We ran DFT-r2SCAN on Ge at the Σ5 (001) twist grain boundary in fcc Rh (substituting on the most open Rh site, one solute atom per 0.72 nm²) (remark: this method missed its lab check) and found that its E_seg vs. substitutional solute in bulk Rh (E_seg < 0: segregation favored) is -0.06 eV.